First-principles data

Within r²SCAN+rVV10, SnVPtS6 (Cm) is found to have a maximum local spin moment of 1.231 μB.
trigonal sodium hexafluoroiridate(IV) (P-31m) was studied in TM, where its maximum local spin moment equals 0.730 μB.